* Zr5CuIn3 (space group P-62m): r2SCAN meta-GGA 5p orbital population per In atom (occupied states) 2.5, occupied In 5p band center relative to the Fermi level -1.83 eV